compound	symmetry	case	functional	remark	result	experiment
GaAlN2	Cm	In substituting for Al (site 1 of 3), 1 in 9	MACE-MPA-0 (machine-learned potential)	-	energy of substitution 3.3 eV	-
Ni6TlAlN2	P4/mmm	neutral B interstitial, 40-atom cell, from the pure elements	r2SCAN	doubtful: it includes the strain energy of another functional's geometry	formation energy 1.6 eV	-
IrAl2	P4/mmm	-	r2SCAN+rVV10	-	density of states within about 0.4 eV of the Fermi energy 0.280 states/eV per atom	-
Ge9Si	I-4m2	P substituting for Ge (site 2 of 5), 1 in 27	r2SCAN	-	energy of substitution 0.8 eV	-
scandium aluminate	R32	neutral O vacancy (V$_{O}$) (next to 2 Al), 40 atoms/cell	B3LYP	-	calculated energy separation between the highest filled and lowest empty states 3.259 eV	-
GaBAs$_2$(11-20) surface	R3m	7.4 Å thick	RPBE	doubtful: it includes the strain energy of another functional's geometry	surface energy 0.3 J m-2	-
tetragonal tungsten disilicide(100) surface	I4/mmm	8.1 Å thick	WC	-	work function 5.0 eV	WSi2 (I4/mmm): work function 4.62 eV
Sc$_2$Ge$_2$S$_5$	-	ultrathin sheet	PBE	-	IP 6.0 eV	-